Calculated properties

At the transition-state theory on r2SCAN+rVV10 level, the reaction Cl* + H* → HCl(g) (recombinative desorption) at neighbouring atoms of two dimers in one row (Ge-Cl and Ge-H) on otherwise clean Ge(001)-2×1, with one Ga atom as the first atom's partner in its dimer (2.56 nm² cell) (remark: this method missed its lab check on barriers; the saddle may be that of another motion) shows a common logarithm of the reaction rate constant over the barrier (s⁻¹) at T = 300 °C of -2.5, a common logarithm of the reaction rate constant over the barrier (s⁻¹) at T = 400 °C of 0.0 and a common logarithm of the reaction rate constant over the barrier (s⁻¹) at T = 500 °C of 1.8.
At the r2SCAN+rVV10 level, Hf-substituted Zn<sub>0.67</sub>Mg<sub>0.33</sub>O in the rocksalt structure (cation-site occupancy: 4.17% Hf, 4.17% compensating vacancies) (stress-free, one quasi-random Zn28Mg16Hf2O48 cell) shows a volume/cation of 19.22 Å^3.
According to HSE06-D3(BJ)//r2SCAN+rVV10, the reaction O-SiH2(NHtBu)* + H2O → O-SiH2(OH)* + tBuNH2 (co-reactant's ligand exchange; following O-H* + SiH2(NHtBu)2 → O-SiH2(NHtBu)* + tBuNH2; the grafted Si is bonded to two O of the surface) on m-HfO<sub>2</sub>(-111) surface with mixed hydroxylation, 2.3 bridging and 2.3 terminal OH per nm² (1.31 nm² cell) (remark: r2SCAN+rVV10 missed its lab check on barriers; a higher saddle may lie on the way; the barrier may be largely the molecule's release from another site) has a barrier height referenced to the adsorbed state of 2.05 eV and a ΔE<sub>TS</sub> with reactants at infinite separation as reference of 0.75 eV.
According to HSE06 on r2SCAN geometries, an O atom (bonded to 3 In and 1 Zn; 3.08 Å from the defect) at an O vacancy (charge 0; the missing O was bonded to 1 In and 2 Zn; nearest metals Zn at 1.6 Å, Zn at 1.6 Å, In at 2.1 Å, Zn at 2.8 Å and In at 3.0 Å) in amorphous mixed oxide of indium, gallium and zinc in the atomic proportions 1:1:2 (remark: such values missed their lab check; a learned potential made the glass) has a ¹⁷O NMR quadrupolar coupling parameter C_Q of 1.54 MHz.
According to HSE06-D3(BJ)//r2SCAN+rVV10 with a ωB97M-V cluster correction, the etch step (*Ge)2(*GeI)GeI + HF(g) → (*Ge)2GeIF + *GeHI (HF breaking the Ge-Ge dimer bond) on I-terminated Ge(100)-(2×1), one I per dimer atom (1.28 nm² cell) (remark: not checked against measurements) has an energy of adsorption before the reaction step (negative if bound) of -0.20 eV and a product energy with respect to the separated reactants of 0.81 eV.
According to DFT (r2SCAN), Au on Al's site in GaAl3P4 (P-43m) (an ordered alloy) (remark: the spin is unsure) has a number of unpaired electrons (q = +1) of 3, a number of unpaired electrons (q = -1) of 1, a number of unpaired electrons (q = -2) of 0.0, a local magnetic moment on the Au atom in charge state +1, within its PAW sphere of 0.45 μ_B and a local magnetic moment on the Au atom in charge state -1, within its PAW sphere of 0.20 μ_B.
According to DFT (r2SCAN), Zn impurity at the (21-31) twin boundary of hcp Ru (substituting for Ru 3.5 Å from the boundary plane, one solute atom per 0.93 nm²) (remark: this method missed its lab check) has a segregation energy relative to a substitutional site in bulk Ru (negative = favorable segregation) of -0.37 eV.
According to transition-state theory with Eckart tunneling on PW6B95-D3(BJ)//ωB97X-D3(BJ), the gas-phase proton-transfer reaction TaHI<sub>4</sub> + H<sub>2</sub> → TaH<sub>2</sub>I<sub>3</sub> + HI (remark: the same calculation in ωB97M-V missed its lab check on rates) has a log10 of the bimolecular rate constant in cm³/(molecule·s) at 100 °C (high-pressure limit) of -29.5, a log10 of the bimolecular rate constant in cm³/(molecule·s) at 200 °C (high-pressure limit) of -25.7, a log10 of the bimolecular rate constant in cm³/(molecule·s) at 300 °C (high-pressure limit) of -23.1 and a log10 of the bimolecular rate constant in cm³/(molecule·s) at 400 °C (high-pressure limit) of -21.4.
According to hybrid DFT (HSE06), the Al<sub>Zr</sub>–Hf<sub>Zr</sub> complex in monoclinic zirconia (#14) (charge 0, spin 1/2, about C1 symmetry, nucleus: Hf with 7 O at 2.04 to 2.27 Å, part of the defect, 5.68 Å from the atom with the most spin) (remark: a lower, rearranged state exists) has an integrated spin magnetization in the atom's Voronoi volume of 0.000 electrons.
At the DFT (PBEsol) level, interstitial C next to a vacancy of Ru in RuSi (Pm-3m) (remark: not checked against measurements) shows a formation energy relative to the most stable C site in the extreme Ru-rich limit, where a native defect has zero formation energy of 1.56 eV, a formation energy relative to the most stable C site in the extreme Si-rich limit, where a native defect has zero formation energy of 0.00 eV and a ΔE<sub>f</sub> relative to the most stable C site (midpoint chemical potentials) of 0.01 eV.
According to r2SCAN + one-dimensional multiphonon theory with HSE06 coupling, the Mg<sub>Ga</sub>–V<sub>Ga</sub> complex in gallium nitride (net spin 1 μB at charge +1 and 0 μB at charge 0) (remark: the spin is unsure; from an extrapolated curve; such values missed their lab check badly, and real capture can be far faster) has a direct nonradiative multiphonon hole capture cross section at T = 300 K, initial charge state 0 of 5.8e-15 cm².
At the rev-vdW-DF2 level, the reaction Al(iPr-amd)Cl2* → Al(iPr-amd)Cl* + Cl* on Al/Cu-terminated θ-CuAl2(101) (iPr-amd: N,N'-diisopropylacetamidinate) shows a transition-state Al–Cl bond length for the bond being broken of 3.15 Å, a transition-state imaginary-mode wavenumber with immobile slab atoms, sign dropped of 8 1/cm, a Bader charge on the adsorbate in the transition state (net) of -0.55 e and a ZPE correction to the forward barrier of -0.02 eV.
According to r2SCAN+rVV10, a shorted capacitor of tetragonal (P4mm) PbTiO3 (001) on SrO-ended SrRuO3(001) and under SrO-ended SrVO3(001) (17 cation planes thick, ending in TiO2, cubic perovskite SrRuO3 and cubic perovskite SrVO3 strained to fit the film, abrupt single-domain model, polarized away from the top interface, planes counted from the interface that the polarization points away from) (remark: not checked against measurements) has an out-of-plane polar offset Δz(cation–anion) at cation plane 1 of 0.27 Å, an out-of-plane polar offset Δz(cation–anion) at cation plane 2 of 0.26 Å, an out-of-plane polar offset Δz(cation–anion) at cation plane 3 of 0.23 Å, an out-of-plane polar offset Δz(cation–anion) at cation plane 4 of 0.27 Å, an out-of-plane polar offset Δz(cation–anion) at cation plane 5 of 0.23 Å and an out-of-plane polar offset Δz(cation–anion) at cation plane 6 of 0.27 Å.
At the hybrid DFT (HSE06) level, the Si<sub>Al</sub>–Zn<sub>Al</sub> complex in aluminum nitride (in its lowest form at each charge) (remark: not checked against measurements) shows a charge-state transition level (0/+) referenced to the VBM of 0.44 eV, a d(E<sub>T</sub> − E<sub>V</sub>)/dp, +1/0 level of -2 meV/GPa and a d(E<sub>C</sub> − E<sub>T</sub>)/dp, +1/0 level of 46 meV/GPa.
At the HISS level, Ir<sub>Si</sub> in silicon (net spin 0 μB at charge +1 and 1 μB at charge 0) (remark: from an extrapolated curve; such barriers missed their lab check, and real ones can be far lower) shows a classical electron trapping barrier from configuration-coordinate potential energy curves, defect charge +1 before capture of 0.46 eV and a classical hole capture barrier at charge 0 from the configuration coordinate diagram of 0.79 eV.
At the DFT (r2SCAN) level, an O atom (bonded to 1 In and 3 Zn; 3.67 Å from the defect) at interstitial H (charge +1; as a hydroxyl; nearest metals Zn at 2.4 Å, Zn at 2.4 Å, Zn at 2.5 Å, Zn at 2.5 Å and In at 3.0 Å) in amorphous oxide of In and Zn in the atomic ratio 1:3 (remark: such values missed their lab check; a learned potential made the glass; includes a lasting rearrangement of the glass) shows a ¹⁷O NMR quadrupolar coupling parameter C_Q of -1.36 MHz and an electric field gradient asymmetry parameter of 0.58.